* reaction CH₄* → CH₃* + H* on Si-terminated CoSi₂(111) precovered with 5.4 CH₃ per nm², surface cell area 1.12 nm²: RPBE//rev-vdW-DF2 (remark: the surface itself rearranges; the layer rearranges into a lower form than its reference) Ea of the reverse step, with the products adsorbed apart as the reference 2.02 eV